DFT results

DFT-PBEsol gives C₂InNb₄Si [#187] a softest optical mode frequency at q = 0 (negative if unstable) of 77.27 cm^-1, a phonon-limited basal-plane resistivity at 300 K of 19.18 μΩ cm, a phonon-limited resistivity along the c axis at 300 K of 74.54 μΩ cm, a λ_ep of 0.305 and an electron mean free path at 300 K of 7.357 nm.
SevenNet-l3i5+D3(BJ) (machine-learned potential) predicts that AsBaO₆Sb [#149] (P = 4 GPa) has a softest optical mode frequency at q = 0 (negative if unstable) of 106.9 cm^-1.